Calculated properties

O vacancy with added F near the interface of SiO2 on the polar faces of 4H-SiC, 0.9 Å inside the amorphous SiO2 layer from interface 1, which it forms with the Si face ((0001)) of 4H-SiC by r2SCAN meta-GGA (remark: one site in one model; shallow levels aren't counted; the passivant doesn't stay bonded at the defect) → stable charge with the Fermi level at the VBM of 4H-SiC 1 e, stable charge with the Fermi level at the CBM of 4H-SiC -1 e